Calculated properties

| Formula | Symmetry | Method | Single-crystal elastic constant C11 [GPa] | Single-crystal elastic constant C12 [GPa] | Single-crystal elastic constant C13 [GPa] | Single-crystal elastic constant C33 [GPa] | Single-crystal elastic constant C44 [GPa] | Single-crystal elastic constant C66 [GPa] |
|---|---|---|---|---|---|---|---|---|
| Ba2Ir4Sn3Sb | #115 | DFT (r2SCAN) | 156 | 79.8 | 89.2 | 147 | 42.0 | 27.4 |